According to DFT (PBEsol), NbMo2Pt (Ama2) has a V/N of 15.8 Å³/atom.